DFT results

- Ba2AgGa3Ge4 in P-4m2, tetragonal: r2SCAN meta-GGA minimum gallium–germanium bond distance d_min 2.56 Å, minimum silver–germanium bond distance d_min 2.71 Å, minimum barium–silver bond distance d_min 3.48 Å
- Ca2NiSn2 in Pmmn, orthorhombic: r2SCAN meta-GGA minimum nickel–tin bond distance d_min 2.54 Å, minimum Sn–Sn interatomic distance 2.93 Å, minimum calcium–nickel bond distance d_min 3.11 Å, minimum calcium–tin bond distance d_min 3.11 Å
- CaSnIrO6 in P-31c, trigonal: r2SCAN meta-GGA minimum iridium–oxygen bond distance d_min 1.93 Å, minimum tin–oxygen bond distance d_min 2.07 Å, minimum calcium–oxygen bond distance d_min 2.38 Å
- Mg3RuIr2Sn3 in P-62m, hexagonal: r2SCAN meta-GGA minimum ruthenium–tin bond distance d_min 2.69 Å, minimum iridium–tin bond distance d_min 2.72 Å, minimum magnesium–iridium bond distance d_min 2.85 Å
- FeGa2O4 in I41/amd: r2SCAN+U minimum gallium–oxygen bond distance d_min 1.99 Å, minimum iron–oxygen bond distance d_min 2.01 Å
- V3SnC2 in P6_3/mmc, hexagonal: r2SCAN meta-GGA minimum vanadium–carbon bond distance d_min 2.01 Å, minimum vanadium–tin bond distance d_min 2.87 Å
- K3TlLa2O6 in C2/m: r2SCAN meta-GGA minimum thallium–oxygen bond distance d_min 2.37 Å, minimum lanthanum–oxygen bond distance d_min 2.45 Å, minimum potassium–oxygen bond distance d_min 2.76 Å
- La5Ge2Te2 in Cmce: r2SCAN+rVV10 minimum lanthanum–germanium bond distance d_min 3.07 Å, minimum lanthanum–tellurium bond distance d_min 3.25 Å